DFT results

NiPdTi2 (Pm) was studied in EAM (force field) (remark: doubtful), where its GH equals 31.15 GPa, its VRH Young's modulus equals 86.43 GPa, its Poisson's ratio νH in the Hill approximation equals 0.387, its vL (polycrystal) equals 4.939 km/s, its S-wave velocity of the polycrystalline material equals 2.119 km/s and its Debye temperature from elastic constants equals 285.3 K.
Nb2Pt2GeSi (Pmc2_1) was studied in PET-OMat-S (machine-learned potential), where its GH equals 78.39 GPa, its VRH Young's modulus equals 208.5 GPa, its Poisson's ratio νH in the Hill approximation equals 0.330, its vL (polycrystal) equals 5.113 km/s, its S-wave velocity of the polycrystalline material equals 2.578 km/s and its Debye temperature from elastic constants equals 342.4 K.